| crystal | symmetry | system | theory | remark | formation energy E_f [eV] |
|---|---|---|---|---|---|
| Al3AsSb2 | #156 | neutral Sb_As (site 2 of 2), 48-atom cell, μ_i = μ_i(pure element) | WC | doubtful: it includes the strain energy of another functional's geometry | 0.4 |
| zinc-blende SiGe | #216 | neutral Si_Ge, Si-rich environment, 32 atoms per supercell | PET-MAD-S 1.6 (machine-learned potential) | - | 0.0 |
| vanadium nitride | #194 | neutral v_V (site 2 of 2), N-rich environment, 32 atoms per supercell | MACE-MPA-0 (machine-learned potential) | - | 0.6 |
| VCrP2Se8 | #1 | neutral v_Se (site 2 of 4), 36-atom cell, μ_i = μ_i(pure element) | r2SCAN+rVV10 | - | 1.8 |
| ScInAl2N4 (scandium indium aluminum nitride) | #156 | neutral V_Sc, 32-atom cell, μ_i = μ_i(pure element) | PBE | doubtful | 9.5 |
| dhcp Al | P63/mmc | neutral Al vacancy (site 2 of 2), 48-atom cell, from the pure elements | PBE | - | 0.6 |
| ZrCu5 intermetallic | #216 | neutral B_i, Zr-rich environment, 24 atoms per supercell | LDA | doubtful: it includes the strain energy of another functional's geometry | 1.0 |
| TaNbS2Se2 | - | neutral Se_S in a sheet, 36-atom cell, μ_i = μ_i(pure element) | PET-MAD-S 1.6 (machine-learned potential) | - | 0.4 |
| Al4TeSe2S | #156 | neutral V_S, 32-atom cell, μ_i = μ_i(pure element) | SevenNet-l3i5+D3(BJ) (machine-learned potential) | - | 3.7 |
| GeSi4C4Sn | Cm | neutral C vacancy (site 2 of 4), 30-atom cell, from the pure elements | MACE-MPA-0 (machine-learned potential) | - | 2.0 |
| Rb2Bi3 intermetallic | #69 | neutral V_Rb (8-fold site), Bi-rich environment, 30 atoms per supercell | LDA | doubtful: it includes the strain energy of another functional's geometry | 1.3 |
| MgZnO2 (magnesium zinc oxide) | #8 | neutral V_Mg (site 1 of 3), 24-atom cell, μ_i = μ_i(pure element) | PBEsol | - | 8.3 |
| Zr2HfTiO8 (zirconium hafnium titanium oxide) | #71 | neutral V_O (next to 1 Hf and 2 Zr), 36-atom cell, μ_i = μ_i(pure element) | PBEsol | - | 6.8 |
| Zr3CN | #155 | neutral O_i, 30-atom cell, μ_i = μ_i(pure element) | SevenNet-0 (machine-learned potential) | - | -4.7 |
| Al3PAs2 | #119 | neutral Al_As, 30-atom cell, μ_i = μ_i(pure element) | r2SCAN | - | 4.3 |
| HfTaNbC3 (hafnium tantalum niobium carbide) | #44 | neutral V_C (site 2 of 3), 30-atom cell, μ_i = μ_i(pure element) | PBEsol | - | 0.8 |